Simulation summary

Cu2MgSiSe4 (Pmn21)
functional: HSE06
energy of formation: -0.69 eV per atom

ScTe3 (Cmcm)
functional: r²SCAN+D4
shear modulus: 21 GPa
Young's modulus: 54 GPa

Sc6Co16Si7 (Fm-3m)
functional: r²SCAN
volume: 12.6 Å³ per atom

S3 Sr2 Zn1 (Pnma, no. 62), Na atom occupying a Zn lattice site
functional: r²SCAN, against HSE06's band edges
defect's acceptor level, above the valence-band top: 0.55 eV
defect's deepest level, from the nearer band edge: 0.55 eV

Ba2InTaO6 (Fm-3m)
functional: HSE06 (on a learned potential's structures, which DFT didn't relax again where its forces were small, with any size correction from that potential's own relaxations, and in HSE06's lattice)
migration barrier for interstitial Cu along the easiest path, by HSE06: 1.037 eV

Sn5Se7 (P21/m), (001) surface, slab: large
functional: the study of adsorption in HSE06 (starting from r²SCAN's structures)
adsorption energy of CO by HSE06: -0.01 eV

Hf3Al (P63/mmc)
functional: r²SCAN
shear modulus: 61 GPa
Young's modulus: 155 GPa

N1 Sn1 Zr2(10-11) (P63/mmc, no. 194)
functional: r²SCAN
surface energy: 1.43 J/m²